First-principles data

Ti4NO in I4_1md | DFT (PBEsol) (remark: doubtful: the cell is unstable against strain in DFT) | elastic constant C11 401.1 GPa | elastic constant C12 111.9 GPa | elastic constant C13 110.4 GPa | elastic constant C33 424.1 GPa | elastic constant C44 151.7 GPa
CuNa4I5 in R-3m | SevenNet-0 (machine-learned potential) | elastic constant C11 18.05 GPa | elastic constant C12 26.93 GPa | elastic constant C13 13.63 GPa | elastic constant C33 31.98 GPa | elastic constant C44 9.51 GPa
LaInGeN2O2 in P3m1, on the lattice of LaYGeN2O2 | MACE-MPA-0 (machine-learned potential) | elastic constant C11 78.84 GPa | elastic constant C12 107.8 GPa | elastic constant C13 58.36 GPa | elastic constant C33 168.0 GPa | elastic constant C44 14.28 GPa
Nb6MnMg in Pm-3 | hybrid DFT (HSE06) | elastic constant C11 320.3 GPa | elastic constant C12 106.0 GPa | elastic constant C44 -32.50 GPa
LaCaN in P4/nmm | SG4 | elastic constant C11 21.40 GPa | elastic constant C12 107.8 GPa | elastic constant C13 7.92 GPa | elastic constant C33 20.41 GPa | elastic constant C44 12.05 GPa
Zn2CaO3 in P3m1 | MACE-MPA-0+D3(BJ) (machine-learned potential) | elastic constant C11 142.5 GPa | elastic constant C12 90.92 GPa | elastic constant C13 72.08 GPa | elastic constant C33 175.8 GPa | elastic constant C44 -7.37 GPa
W4PdGaS8 in F-43m | PET-OMat-S (machine-learned potential) | elastic constant C11 150.6 GPa | elastic constant C12 98.67 GPa | elastic constant C44 -142.9 GPa
AlRh2Nb in Fm-3m | PET-OMAD-S (machine-learned potential) (remark: doubtful: the cell is unstable against strain in DFT) | elastic constant C11 116.0 GPa | elastic constant C12 256.9 GPa | elastic constant C44 60.46 GPa
Ta in Fm-3m | DFT (LDA) (remark: doubtful: the cell is unstable against strain in DFT) | elastic constant C11 80.87 GPa | elastic constant C12 274.7 GPa | elastic constant C44 25.25 GPa
D022 TaPd3 in I4/mmm | EAM (force field) | elastic constant C11 204.5 GPa | elastic constant C12 250.0 GPa | elastic constant C13 171.7 GPa | elastic constant C33 217.4 GPa | elastic constant C44 53.70 GPa
In3KRb2Sb2 in R-3m | MACE-MPA-0 (machine-learned potential) | elastic constant C11 22.16 GPa | elastic constant C12 13.40 GPa | elastic constant C13 4.26 GPa | elastic constant C33 18.18 GPa | elastic constant C44 0.80 GPa
cesium tribromide in R-3m | MACE-MPA-0 (machine-learned potential) | elastic constant C11 9.76 GPa | elastic constant C12 5.83 GPa | elastic constant C13 7.53 GPa | elastic constant C33 14.75 GPa | elastic constant C44 -0.18 GPa
BiInAg3Ni in P3m1 | PET-OMat-S (machine-learned potential) | elastic constant C11 110.6 GPa | elastic constant C12 79.67 GPa | elastic constant C13 56.08 GPa | elastic constant C33 72.22 GPa | elastic constant C44 12.07 GPa
cubic Laves phase Co2Sc | HISS (remark: doubtful) | elastic constant C11 -451.3 GPa | elastic constant C12 343.2 GPa | elastic constant C44 122.5 GPa
ReFeCoGe in F-43m | MACE-MPA-0 (machine-learned potential) | elastic constant C11 182.7 GPa | elastic constant C12 271.6 GPa | elastic constant C44 65.14 GPa
silver gallium selenide in P4_2/m, constrained to the AgAlSe2 lattice | SevenNet-0 (machine-learned potential) | elastic constant C11 9.32 GPa | elastic constant C12 -3.37 GPa | elastic constant C13 -0.82 GPa | elastic constant C33 24.44 GPa | elastic constant C44 -3.42 GPa
AlIn8 in I4/mmm | PET-OMat-S (machine-learned potential) | elastic constant C11 56.25 GPa | elastic constant C12 30.00 GPa | elastic constant C13 36.05 GPa | elastic constant C33 43.52 GPa | elastic constant C44 15.65 GPa
Ga2AuPd in P4/mmm | SevenNet-l3i5 (machine-learned potential) (remark: doubtful: it relaxed to a cell whose proportions differ from the given one's by over 8%) | elastic constant C11 115.0 GPa | elastic constant C12 106.5 GPa | elastic constant C13 110.8 GPa | elastic constant C33 155.8 GPa | elastic constant C44 -1.55 GPa
MgHg2SSe2 in P-3m1 | PET-MAD-S 1.6 (machine-learned potential) | elastic constant C11 90.23 GPa | elastic constant C12 53.39 GPa | elastic constant C13 46.82 GPa | elastic constant C33 98.84 GPa | elastic constant C44 -18.90 GPa
NiRuSi in P4/nmm | DFT (PBEsol) (remark: doubtful: the cell is unstable against strain in DFT) | elastic constant C11 251.0 GPa | elastic constant C12 270.5 GPa | elastic constant C13 194.8 GPa | elastic constant C33 395.0 GPa | elastic constant C44 85.36 GPa
OsCaF6 in R-3m | DFT (PBEsol) (remark: doubtful: the cell is unstable against strain in DFT) | elastic constant C11 -12.61 GPa | elastic constant C12 155.1 GPa | elastic constant C13 53.48 GPa | elastic constant C33 138.3 GPa | elastic constant C44 -205.2 GPa
SnZrHf2O8 in I-42m | DFT (PBEsol) (remark: doubtful: the cell is unstable against strain in DFT) | elastic constant C11 444.8 GPa | elastic constant C12 143.1 GPa | elastic constant C13 88.13 GPa | elastic constant C33 317.6 GPa | elastic constant C44 28.67 GPa
In2AgCu2Co3 in R3m | PET-OMat-S (machine-learned potential) | elastic constant C11 196.4 GPa | elastic constant C12 101.0 GPa | elastic constant C13 80.28 GPa | elastic constant C33 205.4 GPa | elastic constant C44 23.38 GPa
PdCu2Si in I4/mmm | PET-OMat-S (machine-learned potential) | elastic constant C11 155.7 GPa | elastic constant C12 187.9 GPa | elastic constant C13 117.5 GPa | elastic constant C33 193.1 GPa | elastic constant C44 53.26 GPa